Within HSE06, a X1-La2SiO5(10-1) slab (terminated by O over 2 O, from the bulk band edges) is found to have an ionization energy of 6.91 eV.
Within r2SCAN, the (001) surface of Sr4Ti3IrO12 (P4/m) (ending in Ti2O4 over Sr2O2, from the bulk band edges) is found to have an ionization energy of 5.51 eV.
Within HSE06, the (101) surface of BeGeAs2 (I-42d) (ending in half a plane of As over Be, from the bulk band edges) is found to have an ionization energy of 4.87 eV.
Within r2SCAN, the (100) face of güggenite (Cu2MgO3) (terminated by Cu2MgO3 over Cu2MgO3, from the bulk band edges) is found to have an ionization energy of 5.08 eV.
Within HSE06, a pyrochlore Lu2Ti2O7(110) slab (terminated by a half-occupied layer of LuTi over 2 O, from the bulk band edges) is found to have an ionization energy of 7.09 eV.
an AgScSe2(10-12) slab (P-3m1) (terminated by Se over AgSc, from the bulk band edges) was studied in r2SCAN, where its ionization energy equals 5.46 eV.
a chalcopyrite CaGeN2(100) slab (terminated by N over a half-occupied layer of N and Ca2Ge2, from the bulk band edges) was studied in HSE06, where its ionization energy equals 5.41 eV.
a SrRhTeO6(10-12) slab (P-31c) (terminated by 4 O over RhTe, from the bulk band edges) was studied in r2SCAN, where its ionization energy equals 5.78 eV.
Within HSE06, a 6H-perovskite Ba3CaSb2O9(010) slab (terminated by Ba2O2 (out of Ba2Sb2O2) over 2 O, 2 Sb (out of Ba2Sb2O2) and 4 O, from the bulk band edges) is found to have an ionization energy of 5.64 eV.
Within HSE06, the (100) surface of Na2AgAs (Cmcm) (ending in Na over AgAs, from the bulk band edges) is found to have an ionization energy of 3.00 eV.
a Cs2PdSb2(010) slab (Cmcm) (terminated by Cs over CsSb2, from the bulk band edges) was studied in r2SCAN+rVV10, where its ionization energy equals 2.50 eV.
Within r2SCAN, a Cs2NaC6N9(21-30) slab (P6_3/m) (terminated by a half-occupied layer of N over C, CN (out of CN2), N, NaN0.5 (out of NaN), N, C, CN (out of CN2), Cs, 1.5 N (out of 2 N) and C, from the bulk band edges) is found to have an ionization energy of 6.57 eV.
Within HSE06, the (0001) surface of rhombohedral NaAsF6 (R-3) (ending in half a plane of Na over 3 F, from the bulk band edges) is found to have an ionization energy of 11.77 eV.
The (1110) surface of MgHg4S5 (I-4m2) (ending in MgHg4S5 over MgHg4S5, from the bulk band edges) was studied in HSE06, where its ionization energy equals 6.20 eV.
Within r2SCAN+rVV10, a Rb2MoS4(101) slab (Pnma) (terminated by Rb over 2 S, S, Mo, Rb, RbS2 and S, from the bulk band edges) is found to have an ionization energy of 5.16 eV.
a double perovskite NaCa2IO6(011) slab (terminated by a half-occupied layer of Na over O, from the bulk band edges) was studied in r2SCAN, where its ionization energy equals 5.27 eV.
a SrAg2SnSe3S(1-11) slab (P1) (terminated by 2 Se over SrAg2Sn, from the bulk band edges) was studied in r2SCAN+rVV10, where its ionization energy equals 4.77 eV.
a Cu10Hg3Zn2Sn5S20(20-1) slab (C2) (terminated by Cu over S, Sn and CuS2, from the bulk band edges) was studied in HSE06, where its ionization energy equals 5.68 eV.
a SrGa2O4(010) slab (P2_1/c) (terminated by O over 2 O, from the bulk band edges) was studied in r2SCAN, where its ionization energy equals 7.05 eV.
Within r2SCAN+rVV10, a P2S7(110) slab (P2_1/c) (terminated by S (out of PS) over S, S, P (out of PS) and S, from the bulk band edges) is found to have an ionization energy of 6.52 eV.
Within r2SCAN, an ilmenite-type MgTiO3(01-12) slab (terminated by O over O and MgTi, from the bulk band edges) is found to have an ionization energy of 6.89 eV.
The (001) face of BiMnO(AsO4) (P-1) (terminated by O over As, from the bulk band edges) was studied in r2SCAN+U, where its ionization energy equals 6.74 eV.
Within r2SCAN+rVV10, an InAl4Sb5(010) slab (Imm2) (terminated by AlSb over InSb, from the bulk band edges) is found to have an ionization energy of 4.90 eV.
a Ba2GeO4(010) slab (P2_1/c) (terminated by a half-occupied layer of Ba2O2 over Ba, 2 O, GeO, GeO, 2 O, Ba and Ba2O2, from the bulk band edges) was studied in r2SCAN, where its ionization energy equals 4.57 eV.